{"compound": "IO2F", "space_group": "P2_12_12_1, no. 19", "system": "free carriers (electrons)", "method": "r2SCAN with spin–orbit coupling", "Seebeck coefficient at 600 K and a carrier concentration of 1e+18 cm⁻³ [uV/K]": -613, "Seebeck coefficient at 600 K and a carrier concentration of 1e+19 cm⁻³ [uV/K]": -415, "Seebeck coefficient at 600 K and a carrier concentration of 1e+20 cm⁻³ [uV/K]": -220, "Seebeck coefficient at 600 K and a carrier concentration of 1e+21 cm⁻³ [uV/K]": -71}